First-principles data

OH-terminated amorphous SiO2 (4.1 OH nm⁻²), reaction O-H* + MoCp2H2 → O-MoH(C5H5)2* + H2 (MoCp2H2 = bis(cyclopentadienyl)dihydridomolybdenum), 1.45 nm² cell
functional: ωB97M-V//r²SCAN+rVV10
remark: r2SCAN+rVV10 missed its lab check on barriers; a higher saddle may lie on the way; one patch of a glass that a learned potential made; the adsorbed and transition states count from slightly different forms of the surface; the reference surface relaxed to a lower form; the slab has a lower form; the surface rearranged as it relaxed
activation barrier relative to the adsorbed state: 1.51 eV

amorphous Si3N4 with 4.3 NH2 and 4.3 NH per nm², etch step (*N)3Si(NH2) + HF(g) + HF(g) → (*N)2SiF(NH2) + *NH + HF(g) (HF breaking the Si-N back bond, with a second HF as the proton's relay), at a site where one Si atom starts bonded to N at 1.73, N at 1.73, N at 1.79, N at 1.79 Å, 1.16 nm² cell
functional: HSE06-D3(BJ)//r²SCAN+rVV10
remark: r2SCAN+rVV10 missed its lab check on barriers; a higher saddle may lie on the way; its edge-sharing tetrahedra may be unusually reactive; one patch of a glass that a learned potential made; one site of one small amorphous model; the saddle may be that of another motion; the surface is metastable, as it has a lower form
Ea from the adsorbed state: 0.81 eV
relative energy of the transition state, with the separated reactants as zero: -0.86 eV
reverse reaction barrier with the products still adsorbed: 1.77 eV
overall barrier including desorption (largest rise from any state to a later one): 0.83 eV

otherwise H-terminated Ge(001)-(2×1), reaction NH3(g) → NH2* + H* (dissociative adsorption) at the two atoms of one dimer (bare Ge and bare Ge), 2.56 nm² cell
functional: r²SCAN+rVV10
remark: this method missed its lab check on barriers
Ea from the adsorbed state: 1.20 eV
ΔE‡ measured from the infinitely separated reactants: 0.07 eV
Ea,rev: 1.22 eV

O-Ru(EtCp)* on amorphous Ta2O5 (4.7 OH nm⁻²) formed from Ru(EtCp)2 and O-H* by EtCpH elimination, reaction Ru(EtCp)* + H2 → RuH(EtCp)* + H* (with that H on an atom that held the fragment), 1.27 nm² cell
functional: ωB97M-V//r²SCAN+rVV10
remark: not checked against measurements; one patch of a glass that a learned potential made; the adsorbed molecule has a nearly broken bond; the slab has a lower form
activation barrier relative to the adsorbed state: 1.42 eV

Si(100)-(2×1) slab, one OH plus one H per dimer, every OH on the same row side, etch step (*Si)2(*SiH)Si(OH) + HCl(g) → (*Si)2SiCl(OH) + *SiH2 (HCl breaking the Si-Si dimer bond), 1.18 nm² cell
functional: ωB97M-V//r²SCAN+rVV10
remark: r2SCAN+rVV10 missed its lab check on barriers
Ea from the adsorbed state: 1.22 eV
relative energy of the transition state, with the separated reactants as zero: 0.79 eV
reverse reaction barrier: 1.86 eV

fluorinated α-Al2O3(0001) with 15.3 F/nm², ligand transfer F* + NbCl5 → Cl* + NbFCl4, which hands Cl to a top Al atom (originally bonded to 3 O and 3 F), 1.37 nm² cell
functional: RPBE//r²SCAN+rVV10
remark: r2SCAN+rVV10 missed its lab check on barriers; a surface atom is also pulled from its site; the products lie above the transition state; the saddle covers only part of the step
Ea from the adsorbed state: 1.98 eV
relative energy of the transition state, with the separated reactants as zero: 2.33 eV

adsorbate-free Mo(110), reaction H2 → H* + H* (dissociative adsorption), 1.12 nm² cell
functional: r²SCAN+rVV10
remark: this method missed its lab check on barriers
Ea from the adsorbed state: 0.04 eV
ΔE‡ measured from the infinitely separated reactants: -0.45 eV
Ea,rev: 1.18 eV

clean Si0.5Ge0.5(001)-(2×1), reaction SiH4(g) → SiH3* + H* (dissociative adsorption) at the two atoms of one dimer (bare Si and bare Si), 2.46 nm² cell
functional: RPBE//r²SCAN+rVV10
remark: r2SCAN+rVV10 missed its lab check on barriers; one random arrangement of the alloy
Ea from the adsorbed state: 0.27 eV
ΔE‡ measured from the infinitely separated reactants: 0.38 eV
Ea,rev: 1.98 eV
energetic span of the reaction path (largest rise from any state to a later one): 0.38 eV